Simulation summary

With r²SCAN on r²SCAN+rVV10 geometries, we obtain for a surface Mo atom (bonded to O, H and 10 Mo; 1.2 Å below the adsorbate-free surface's top heavy atom; one of 5 alike) beside reacted trisilylamine (split into H6NSi3 (on Mo and O) and 3 × H (on Mo)) on Mo(110) surface with a 1/2 ML (2×1) oxygen overlayer in threefold sites (at a coverage of 0.89/nm²) (remark: other products may be lower) a ground-state q_Bader(Mo) of 0.48 e, a q_Bader(Mo) with the core hole (hole charge included) of 0.03 e and a range of initial-state Mo 3d5/2 core-level shifts among like atoms (max − min) of 0.23 eV.